First-principles data

1. Ba₃SiS₅ [#62]: r2SCAN+rVV10 shifted to the HSE06 gap onset of direct absorption at 1 per μm 4.02 eV, theoretical onset above band gap 0.20 eV, onset of direct absorption at 10 per μm 4.34 eV, direct absorption at 589 nm 0.00 per μm, efficiency of an ideal solar cell 0.5 μm thick by direct absorption 0.1 %
2. scandium iridium boride ScIr₃B [#221]: DFT-r2SCAN unscreened plasma energy of free electrons 4.05 eV, lowest plasmon 14.37 eV, sunlight absorbed by an opaque piece 51 %, daylight through a 10 nm film 24 %, mean interband ε2 from 800 to 2500 nm 16
3. ScZnSn intermetallic [#194]: DFT-r2SCAN reflectance (450 nm) 51 %, reflectance (550 nm) 53 %, reflectance (633 nm) 56 %, reflectance (650 nm) 57 %
4. LiRhGa₂ intermetallic [#225]: DFT-r2SCAN states at the Fermi level 0.34 per eV per atom
5. potassium neptunium tin chloride KNpSn₂Cl₈ [#2]: r2SCAN+rVV10 volume 30.6 Å³ per atom
6. RhPd₂Sn₄ intermetallic [#166]: DFT-r2SCAN states at Fermi level with spin-orbit coupling 0.34 per eV per atom
7. MnTi₂(PO₄)₃ [#167]: r2SCAN+U electrons per atom (filled shells, Mn 3d) 5.1, band centre from the valence band top (filled shells, Mn 3d) -4.23 eV, electrons per atom (filled shells, Ti 3d) 2.0, band centre from the valence band top (filled shells, Ti 3d) -5.22 eV, electrons per atom (filled shells, P 3p) 1.0, band centre from the valence band top (filled shells, P 3p) -7.94 eV
8. LaScAgAl intermetallic [#216]: DFT-r2SCAN formation energy -0.28 eV per atom